## beta-Ga2O3 in C2/m, vacancy of Ga, charge -2, spin 1/2, on the Ga site with 4 O at a mean 1.84 Å, about Cs symmetry, nucleus: Ga with 4 O at 1.83 to 1.87 Å, 4.29 Å from the atom with the most spin
PBEsol on HSE06 geometries results
remark: the state is in doubt; the isotropic part lacks core polarization
isotropic hf interaction constant a of ⁶⁹Ga: -7.41 MHz
axial hyperfine coupling constant b of ⁶⁹Ga (with A∥ = a + 2b): 0.45 MHz

## an extra Li atom in amorphous WO3, charge +1, mean over cells
HSE06 on r2SCAN geometries results
remark: not checked against measurements; a learned potential made the glass
migration energy barrier to a distance of 10 Å, referenced to the lowest site: 0.97 eV

## gaseous AlH(CF3), name: hydrido(trifluoromethyl)aluminium
ωB97X-D3(BJ) results
distance between Al and H: 1.592 angstrom
distance between Al and C: 2.045 angstrom
C–Al–H angle: 113 degrees

## loss of one O atom from adsorbed MoO2Br2 to the Mo(110) surface, leaving MoOBr2* and O*, at a NH precoverage of 7.1 per nm², lateral cell area: 1.12 nm²
harmonic transition-state theory on r2SCAN+rVV10//rev-vdW-DF2 results
remark: the same calculation in rev-vdW-DF2 missed its lab check on clean surfaces' barriers; the layer rearranges into a higher form than its reference, and a lower one may exist; the layer has a lower arrangement that the search missed; the search may have missed a lower arrangement of the layer; may be too fast, as any rise to the separated fragments isn't counted
log10(k_f/s⁻¹) at 200 °C: 7.8
log10(k_f/s⁻¹) at 300 °C: 8.6
log10(k_f/s⁻¹) at 400 °C: 9.3